| Formula | Symmetry | Method | Result |
|---|---|---|---|
| La4ScMg | P4/mmm | r2SCAN meta-GGA | N(EF) 0.92 per eV per atom |
| BaSr2In2O6 | I4mm | r2SCAN meta-GGA | energy separation ΔE to the next valence band 0.11 eV |
| AgCuSnTe3 | P21/m | r²SCAN+rVV10 | C46 -3.8 GPa |
| chromium(VI) oxide | Amm2 | r²SCAN+rVV10 | conduction-band effective mass along a 0.91 mₑ; effective electron mass in the b direction 2.6 mₑ; electron m* (∥ c) 6.7 mₑ |